Simulation summary

Within DFT-r2SCAN, an orthorhombic intermetallic Pd₃Ag₂Sn(010) slab (Cmmm, no. 65) (12.3 Å thick film) is found to have a mean distance to the nearest neighbour of 2.748 Å, a distance between the film's outermost nuclei of 10.66 Å and a shortest distance between two atoms of 2.651 Å.

Within DFT-r2SCAN, neutral antisite Ag on the Cu sublattice (Ag(Cu)) in tetragonal AgCu₂VSe₄ (silver copper vanadium selenide) (P-42m, no. 111) (32-atom simulation cell, with respect to the elemental phases) is found to have a defect formation energy of 0.64 eV.

Within OFR2, a neutral W-site vacancy (V(W)) in rhombohedral ordered W₁.₅Mo₁.₅Al (R32, no. 155) (32-atom simulation cell, with respect to the elemental phases) (remark: doubtful: it includes the strain energy of another functional's geometry) is found to have a defect formation energy of 3.41 eV.

Within DD-r²SCANH, a neutral Sc-site vacancy (V(Sc)) in rhombohedral Mg₂ScTaO₆ (magnesium scandium tantalum oxide) (R3, no. 146) (cell size N_atoms = 40) (remark: doubtful) is found to have a calculated widest gap near the Fermi level of 3.796 eV.

A neutral B interstitial in CsCl-type CaPd (Pm-3m) (32-atom cell, Ca-rich) was studied in DFT-PBEsol, where its defect formation energy equals 1.51 eV.

a triclinic CdHg₂SeO₆(001) slab (P-1, no. 2) (13.9 Å thick film) was studied in DFT-PBEsol, where its ionization potential equals 7.36 eV.

Within r²SCAN+SOC, Hf substituting for Ta (site 2 of 3) in Ta2NbW3 (C2/m) (1 in 12) is found to have a density of states within about 0.4 eV of the Fermi level of 0.775 states/eV per atom.

Within PET-OMAD-S (machine-learned potential), a tetragonal intermetallic Zr₄RuRh(101) slab (P4/mmm, no. 123) (9.4 Å thick film) is found to have a surface energy of 1.98 J/m².

Within DFT-r2SCAN, a slab model of the (110) surface of intermetallic TiMnIrZn (ca. 8 Å thick) (remark: doubtful) is found to have a work function of 4.57 eV.

A Sr dopant on a Ca site (Sr(Ca)) in titanite-type CaGe₂O₅ (C2/c, no. 15) (1 of 4 replaced) was studied in HISS, where its calculated widest gap near the Fermi level equals 5.856 eV and its calculated gap between filled and empty levels equals 5.856 eV.

A Bi dopant on a Pb site (Bi(Pb)) (site 2 of 2) in monoclinic Pb₄CdTe₅ (lead cadmium telluride) (C2/m, no. 12) (1 of 12 replaced) was studied in optB88-vdW, where its calculated gap between filled and empty levels equals 0.000 eV.

Within DFT-PBEsol, a free-standing 2D crystal of CoFCl is found to have an ionization potential of 5.85 eV.

Within DFT-PBEsol, orthorhombic Ca₂Ni₄InSb₃ (calcium nickel indium antimonide) (C222, no. 21) is found to have a density of states within about 0.4 eV of the Fermi level of 0.548 states/eV per atom.

triclinic MgCd₃Hg₃S₇ (magnesium cadmium mercury sulfide) (P1, no. 1) was studied in HSEsol, where its calculated widest gap near the Fermi level equals 1.318 eV and its calculated gap between filled and empty levels equals 1.318 eV.

A Pd dopant on a Pt site (Pd(Pt)) (next to 6 Te) in rhombohedral Pt₂Te₃ (platinum telluride) (R-3m, no. 166) (1 of 16 replaced) was studied in N12 (remark: doubtful: it includes the strain energy of another functional's geometry), where its substitution energy equals 0.29 eV.

Within DFT-HSE06, tetragonal intermetallic NbPd₇ (I4/mmm, no. 139) is found to have a calculated band gap of 0.00 eV.

A (101)-oriented surface of tetragonal TaMoN (tantalum molybdenum nitride) (P4/nmm, no. 129) (11.4 Å thick film) was studied in r²SCAN+SOC, where its work function equals 4.65 eV.

Within DFT-r2SCAN, a Cd dopant on an In site (Cd(In)) (site 2 of 4) in monoclinic ScIn₄Ga₃N₈ (scandium indium gallium nitride) (Cm, no. 8) (1 of 8 replaced) is found to have a calculated widest gap near the Fermi level of 0.937 eV and a calculated gap between filled and empty levels of 0.000 eV.

Within WC, the (110) surface of In2SnSe (I-42d) (4.5 Å film) (remark: doubtful: it includes the strain energy of another functional's geometry) is found to have a surface energy of 0.34 J/m².

Within DFT-PBEsol, a vanadium dopant on a Zn site in ZnAl₂O₄ spinel (Fd-3m, no. 227) (1 of 8 replaced) is found to have a net spin moment of the cell of 2.926 μB and a largest spin moment on one atom of 2.126 μB.

A Ga dopant on an Au site (Ga(Au)) in purple gold (AuAl₂) (doped with 5% gallium) was studied in DFT-r2SCAN, where its density of states within about 0.4 eV of the Fermi level equals 0.266 states/eV per atom.

A free-standing 2D crystal of monoclinic CoAlCl₆ (cobalt aluminum chloride) (C2, no. 5) (2L) was studied in HISS, where its calculated smallest direct gap equals 4.302 eV.

Within PBEsol+DMFT, a (100)-oriented surface of orthorhombic BaVN₃ (barium vanadium nitride) (Cmcm, no. 63) (6.4 Å thick film) is found to have a calculated band gap of 0.00 eV.

Within BEEF-vdW, Ta8Au (C2/m) is found to have a density of states within about 0.4 eV of the Fermi level of 0.851 states/eV per atom.

Within DFT-r2SCAN, a Nb dopant on a Ti site (Nb(Ti)) in cubic Ti₂Rh₆B (titanium rhodium boride) (Fm-3m, no. 225) (1 of 8 replaced) is found to have a density of states within about 0.4 eV of the Fermi level of 0.521 states/eV per atom.

Within DFT (LDA), a trigonal In₆N₃PAs₂(10-10) slab (P31m, no. 157) (5.8 Å thick film) is found to have an ionization potential of 5.22 eV.

Within optB88-vdW, neutral antisite Y on the Sc sublattice (Y(Sc)) (site 1 of 2) in cubic YSc₇N₈ (yttrium scandium nitride) (Fm-3m, no. 225) (32-atom simulation cell, with respect to the elemental phases) (remark: doubtful: it includes the strain energy of another functional's geometry) is found to have a defect formation energy of 0.78 eV.

Within DFT-r2SCAN, a (100)-oriented surface of tetragonal CaPt₂GaSi (calcium platinum gallium silicide) (P4/nmm, no. 129) (8.3 Å thick film) is found to have a density of states within about 0.2 eV of the Fermi level of 0.467 states/eV per atom.

Bi-I was studied in TM (remark: doubtful), where its density of states within about 0.4 eV of the Fermi level equals 0.188 states/eV per atom.

A neutral N-site vacancy (V(N)) (site 4 of 8) in monoclinic In₂Ga₃Al₃N₈ (indium gallium aluminum nitride) (Cm, no. 8) (cell size N_atoms = 32) was studied in r²SCAN+D4 (remark: doubtful: the moment doesn't fit the electron count, so bands are partly filled on this k-mesh), where its calculated widest gap near the Fermi level equals 1.812 eV and its calculated gap between filled and empty levels equals 0.000 eV.

a tetragonal intermetallic CeAu₄Zn₂(100) slab (I4/mmm, no. 139) (6.9 Å thick film) was studied in DFT-PBEsol, where its density of states within about 0.2 eV of the Fermi level equals 2.292 states/eV per atom, its spin polarisation near the Fermi level equals 81.75 % and its largest spin moment on one atom equals 0.833 μB.

an orthorhombic intermetallic MgZrNi₂(010) slab (Amm2, no. 38) (5.0 Å thick film) was studied in DFT (LDA), where its work function equals 4.16 eV.